Calculated properties

formula; symmetry; functional; result
Sc2Rh5Sn; Pbam; r2SCAN meta-GGA; "interband contribution to ε_2 at 0.5 eV 90; interband contribution to ε_2 at 0.75 eV 50; interband contribution to ε_2 at 1 eV 34; interband contribution to ε_2 at 1.25 eV 20; interband contribution to ε_2 at 1.5 eV 18; interband contribution to ε_2 at 2 eV 26"
YHfCu6; Pmm2; r2SCAN meta-GGA; "interband contribution to ε_2 at 0.5 eV 91; interband contribution to ε_2 at 0.75 eV 49; interband contribution to ε_2 at 1 eV 33; interband contribution to ε_2 at 1.25 eV 24; interband contribution to ε_2 at 1.5 eV 16; interband contribution to ε_2 at 2 eV 14"
Au4In3Ga4; Immm; r2SCAN meta-GGA; "interband contribution to ε_2 at 3 eV 10; interband contribution to ε_2 at 5 eV 3.2"
LaPd2Sn2; P4/nmm; r2SCAN meta-GGA; "interband contribution to ε_2 at 0.5 eV 61; interband contribution to ε_2 at 0.75 eV 34; interband contribution to ε_2 at 1 eV 21; interband contribution to ε_2 at 1.25 eV 19; interband contribution to ε_2 at 1.5 eV 16; interband contribution to ε_2 at 2 eV 13"
Y2Ni2Pd; Immm; r2SCAN meta-GGA; "interband contribution to ε_2 at 0.5 eV 53; interband contribution to ε_2 at 0.75 eV 35; interband contribution to ε_2 at 1 eV 32; interband contribution to ε_2 at 1.25 eV 31; interband contribution to ε_2 at 1.5 eV 20; interband contribution to ε_2 at 2 eV 21"
CaY3; P-6m2; r2SCAN meta-GGA; "interband contribution to ε_2 at 0.5 eV 49; interband contribution to ε_2 at 0.75 eV 32; interband contribution to ε_2 at 1 eV 26; interband contribution to ε_2 at 1.25 eV 20; interband contribution to ε_2 at 1.5 eV 21; interband contribution to ε_2 at 2 eV 17"
Mg4Pd5Bi4; R3m; r2SCAN meta-GGA; "interband contribution to ε_2 at 0.5 eV 61; interband contribution to ε_2 at 0.75 eV 22; interband contribution to ε_2 at 1 eV 13; interband contribution to ε_2 at 1.25 eV 13; interband contribution to ε_2 at 1.5 eV 9.6; interband contribution to ε_2 at 2 eV 8.3"
Nb5Rh; Cmmm; r2SCAN meta-GGA; "interband contribution to ε_2 at 3 eV 16; interband contribution to ε_2 at 5 eV 16"
BaTiSe3; C2221; r²SCAN+rVV10; "interband contribution to ε_2 at 3 eV 7.9; interband contribution to ε_2 at 5 eV 6.7"
BaNi; P63/mmc; r²SCAN+rVV10; "interband contribution to ε_2 at 0.5 eV 39; interband contribution to ε_2 at 0.75 eV 23; interband contribution to ε_2 at 1 eV 19; interband contribution to ε_2 at 1.25 eV 16; interband contribution to ε_2 at 1.5 eV 14; interband contribution to ε_2 at 2 eV 14"
Zr6RhSb2; P-62m; r2SCAN meta-GGA; "interband contribution to ε_2 at 3 eV 13; interband contribution to ε_2 at 5 eV 11"
Pd5SbSe; P4/mmm; r2SCAN meta-GGA; "interband contribution to ε_2 at 3 eV 10; interband contribution to ε_2 at 5 eV 6.0"
Th5Sb4As; R-3m; r²SCAN+rVV10; "interband contribution to ε_2 at 0.5 eV 34; interband contribution to ε_2 at 0.75 eV 11; interband contribution to ε_2 at 1 eV 4.9; interband contribution to ε_2 at 1.25 eV 4.1; interband contribution to ε_2 at 1.5 eV 4.8; interband contribution to ε_2 at 2 eV 4.7"
Ta4Nb3Mn; P4/mmm; r2SCAN meta-GGA; "interband contribution to ε_2 at 3 eV 18; interband contribution to ε_2 at 5 eV 17"
Y6As2Te3S; C2/m; r²SCAN+rVV10; "interband contribution to ε_2 at 0.5 eV 46; interband contribution to ε_2 at 0.75 eV 19; interband contribution to ε_2 at 1 eV 6.8; interband contribution to ε_2 at 1.25 eV 4.4; interband contribution to ε_2 at 1.5 eV 7.8; interband contribution to ε_2 at 2 eV 6.1"
Ca3Pd8In; R3m; r2SCAN meta-GGA; "interband contribution to ε_2 at 0.5 eV 51; interband contribution to ε_2 at 0.75 eV 64; interband contribution to ε_2 at 1 eV 55; interband contribution to ε_2 at 1.25 eV 43; interband contribution to ε_2 at 1.5 eV 30; interband contribution to ε_2 at 2 eV 15"